DFT results

Q: What does PBEsol on HSE06 geometries give for substitutional vanadium on the silicon site in sinoite (Si2N2O) (charge -1, spin 1, about C1 symmetry, nucleus: V with 1 O at 1.81 Å and 3 N at 1.92 to 1.95 Å, part of the defect and with the most spin) (remark: transition-metal guests' couplings missed their lab check; the orbital term is left out, and may be large)?
A: The isotropic part of the ⁵¹V A tensor is -85.9 MHz and the dipolar ⁵¹V hyperfine coupling T (A∥ = a_iso + 2T) is -31.3 MHz.